Calculated properties

the reaction Ru(CH2CHCHCH2)(CO)3* + O* → Ru(CH2CHCHCH)(CO)3* + OH* on Ru(0001) was studied in harmonic transition-state theory on RPBE//rev-vdW-DF2 (remark: a much lower path may exist), where its log10 of the forward rate constant in s⁻¹ (200 °C, per site at unit coverages) equals -10.0, its log10 of the forward rate constant in s⁻¹ (300 °C, per site at unit coverages) equals -5.8, its log10 of the forward rate constant in s⁻¹ (400 °C, per site at unit coverages) equals -2.8 and its log10 of the backward rate constant in s⁻¹ (300 °C, per site at unit coverages) equals -3.1.
the reaction H2O* → OH* + H* on Mo(321) was studied in harmonic transition-state theory on r2SCAN+rVV10//rev-vdW-DF2 (remark: the same calculation in rev-vdW-DF2 missed its lab check on barriers), where its log10 of the forward rate constant in s⁻¹ (200 °C) equals 10.0, its log10 of the forward rate constant in s⁻¹ (300 °C) equals 10.4, its log10 of the forward rate constant in s⁻¹ (400 °C) equals 10.7, its log10 of the backward rate constant in s⁻¹ (300 °C, per site at unit coverages) equals -6.4 and its log10 of the reaction probability per collision from the gas (300 °C) equals 0.0.
Within harmonic transition-state theory on RPBE//rev-vdW-DF2, cyclo[CCH₂CH₂CH(O)CHCH₂CH₂CH]* + O* → cyclo[CCH(O)CH₂CH₂CCHCH₂CH₂]* + OH* on Rh(111) is found to have a log10 of the forward rate constant in s⁻¹ (200 °C, per site at unit coverages) of 1.5, a log10 of the forward rate constant in s⁻¹ (300 °C, per site at unit coverages) of 3.6, a log10 of the forward rate constant in s⁻¹ (400 °C, per site at unit coverages) of 5.1 and a log10 of the backward rate constant in s⁻¹ (300 °C, per site at unit coverages) of 3.0.
Within harmonic transition-state theory on RPBE//rev-vdW-DF2, the reaction CHNH2* → NH2* + CH* on Ir(111) precovered with 9.7 F per nm² (1.03 nm² cell) is found to have a log10 of the forward rate constant in s⁻¹ (200 °C) of -0.9, a log10 of the forward rate constant in s⁻¹ (300 °C) of 1.7, a log10 of the forward rate constant in s⁻¹ (400 °C) of 3.5 and a log10 of the backward rate constant in s⁻¹ (300 °C, per site at unit coverages) of 4.4.